DFT results

GGA-PBEsol run on antiperovskite Mn₃NPd, ISPIN = 1 finished: DOS within ~0.4 eV of E_F = 1.342 states/eV per atom, energy relative to the FM-initialized state = 63.09 meV per Mn atom
PW91 run on Hf₂O₈RuTi [C222, orthorhombic] finished: DOS within ~0.4 eV of E_F = 0.297 states/eV per atom, spin polarisation of the electronic states near the Fermi level = -71.06 %, highest spin moment of any atom = 1.422 μB
r²SCAN run on PtSi₈Ti₆Zr [Pm, monoclinic], uniaxially strained by +1.5% along [001] finished: DOS within ~0.4 eV of E_F = 0.477 states/eV per atom, strain energy = 0.758 meV/atom, longitudinal stress in uniaxial tension (+) or compression (−) = 1.170 GPa
MS2 run on MoO₉Te₂ [P4/mmm, tetragonal], 7.5 GPa finished: DOS within ~0.4 eV of E_F = 0.114 states/eV per atom
r²SCAN+SOC run on Ta3CB2 [Amm2] finished: DOS within ~0.4 eV of E_F = 0.356 states/eV per atom
GGA-PBEsol run on MoTaW₂ [C2/m, monoclinic], C2/m ordered phase, 67% dissimilar pairs (remark: doubtful) finished: DOS within ~0.4 eV of E_F = 0.435 states/eV per atom
MS2 run on MoNbS₈Sn₂ [Pmm2, orthorhombic] finished: DOS within ~0.4 eV of E_F = 0.377 states/eV per atom
PBE+D3(BJ) run on Mo2VReS8 [Pmm2], +3% biaxial strain in the (010) plane, other dimensions held finished: DOS within ~0.4 eV of E_F = 0.396 states/eV per atom, strain energy = 20.23 meV/atom, mean in-plane normal stress in the tension-positive convention = 6.445 GPa